formula	system	method	remark	intrinsic coercive field from the path's steepest slope (forward) [MV/cm]	intrinsic coercive field from the path's steepest slope (backward) [MV/cm]
(Mg, Zr)-codoped w-GaN with Mg on 16.7% and Zr on 16.7% of cation sites	uniform switching path through layered-hexagonal, (0001) film, ε_biax = -2%, one quasirandom Ga32Mg8Zr8N48 cell	r2SCAN+rVV10	this method missed its lab check; real films switch at far lower fields	35.2	35.0
polar orthorhombic (Pca21) HfO2 with Lu on 6.25% of the cation sites and compensating vacancies on 1.56% of the O sites	(001) film at 0% biaxial strain, one quasi-random Hf30Lu2O63 cell, uniform polarization reversal with oxygen crossing the cation planes, through Pbcm	DFT-r2SCAN	the same calculation in r2SCAN+rVV10 missed its lab check; real films switch at far lower fields	19.7	19.6